DFT (r2SCAN) predicts that an O atom (bonded to 2 In, 1 Ga and 1 Zn; to 2 In and 1 Ga without the defect; 3.43 Å from the defect) at an O vacancy with one H 4.3 Å away (charge +1; as H on metal; the missing O was bonded to 3 Ga and 1 Zn; the metals nearest to the vacant site are Ga at 2.1 Å, Zn at 2.2 Å, Ga at 2.4 Å, Ga at 2.5 Å and Ga at 3.1 Å) in InGaZnO4 (amorphous, low density, 5.53 g/cm³) (remark: such values missed their lab check; a learned potential made the glass; the structure isn't a minimum in HSE06) has a C_Q (e²qQ/h) of ¹⁷O of 3.31 MHz and an electric field gradient asymmetry parameter of 0.22.